diamond cubic silicon (Fd-3m, no. 227), F_i–Sn_Si center, charge -1, atom: Sn with 4 Si at 2.55 to 2.61 Å, part of the defect / r2SCAN ΔSCF (remark: such values missed their lab check, which had only other elements; one k-point can split like atoms by about 0.3 eV) / Sn 3d core-level binding energy shift relative to substitutional Sn on the Si site in charge state 0: -0.61 eV / Sn 3d BE shift due to initial-state effects, relative to the Sn-on-Si defect at q = 0: -0.58 eV / final-state contribution to the Sn 3d core-level shift relative to Sn on the Si site in charge state 0: -0.03 eV
rutile SnO2 (P42/mnm), F on O's site, charge +1, atom: Sn with 5 O at 2.01 to 2.06 Å and 1 F at 2.21 Å, 2.2 Å from the defect / r2SCAN ΔSCF (remark: such values missed their lab check, which had only other elements) / Sn 3d binding energy shift with respect to the pristine bulk: 0.75 eV / initial-state component of the tin 3d XPS chemical shift, referenced to the defect-free host: 0.74 eV / ΔEB(Sn 3d) due to final-state effects (vs. the pristine host): 0.01 eV
monoclinic hafnium oxide (P21/c, no. 14), H_i–Sn_Hf center, charge +1, atom: Sn with 7 O at 2.02 to 2.35 Å, part of the defect / HSE06 ΔSCF on r2SCAN geometries (remark: such values missed their lab check, which had only other elements) / Sn 3d core-level binding energy shift relative to substitutional Sn on the Hf site in charge state 0: 0.45 eV
IGZO (P2/m, no. 10), O_i–Sn_In center, Ga and Zn ordered in rows, charge +1, on the In site with 6 O at 2.15 to 2.21 Å and the O site with 1 Ga at 1.94 Å and 3 In at 2.21 to 2.23 Å, atom: Sn with 6 O at 2.05 to 2.13 Å, part of the defect / HSE06 ΔSCF on r2SCAN geometries (remark: such values missed their lab check, which had only other elements) / Sn 3d core-level binding energy shift relative to substitutional Sn on the Ga site in charge state +1: -0.29 eV